First-principles data

Crystal	Symmetry	Case	Functional	Ionization potential [eV]
MgHf2O5(001)	Cmcm	15.5 Å thin film	DFT-PBEsol	5.44